SrCaNI (11-20) surface in R-3m, 7.7 Å slab by DFT-PBEsol -> surface energy σ 0.53 J/m2
VWAsP (010) surface in Pmn2_1, 11.4 Å slab by SG4 (remark: doubtful: it includes the strain energy of another functional's geometry) -> surface energy σ 2.31 J/m2
SrAu2Ag2 in I4/mmm, (100) surface, 6.2 Å film by DFT-PBEsol -> surface energy σ 0.92 J/m2
Hf2Ni4ZnGa (11-20) surface in P-3m1, 10.1 Å slab by DFT-r2SCAN -> surface energy σ 2.10 J/m2
TaCuGe (001) surface in Pnma, 7.4 Å slab by DFT-PBEsol -> surface energy σ 2.18 J/m2
Zr6AuAg (100) surface in I4/mmm, 4.5 Å slab by DFT-PBEsol -> surface energy σ 1.65 J/m2
Ag2HgGeSSe3 (010) surface in Cm, 12.4 Å slab by MS-B86bl (remark: doubtful: it includes the strain energy of another functional's geometry) -> surface energy σ 0.13 J/m2
Sc2Ni2Si (010) surface in C2/c, 7.5 Å slab by DFT-PBEsol -> surface energy σ 1.86 J/m2
MoPt3 (100) surface in I4/mmm, 3.9 Å slab by mBEEF (remark: doubtful: it includes the strain energy of another functional's geometry) -> surface energy σ 2.40 J/m2
TaZn8 (100) surface in I4/mmm, 16.3 Å slab by WC (remark: doubtful: it includes the strain energy of another functional's geometry) -> surface energy σ 1.43 J/m2
Mn2Fe2Co in R-3m, (10-11) surface, 6.3 Å film by MEAM (force field) -> surface energy σ 1.98 J/m2
AgAl3 (110) surface in P4/nmm, 6.1 Å slab by mBEEF (remark: doubtful: it includes the strain energy of another functional's geometry) -> surface energy σ 1.03 J/m2
ZrAuIn (10-10) surface in P-62m, 6.2 Å slab by BEEF-vdW (remark: doubtful: it includes the strain energy of another functional's geometry) -> surface energy σ 1.35 J/m2
Pb2SnSeTe2 in P3m1, (11-20) surface, 8.9 Å film by HISS+SOC (remark: doubtful: it includes the strain energy of another functional's geometry) -> surface energy σ 0.16 J/m2
Pt6Ni5Al in C2/m, (100) surface, 12.9 Å film by HSE12 (remark: doubtful: it includes the strain energy of another functional's geometry) -> surface energy σ 1.50 J/m2
Fe5Si (11-20) surface in P-3m1, 3.9 Å slab by DFT-PBEsol -> surface energy σ 2.71 J/m2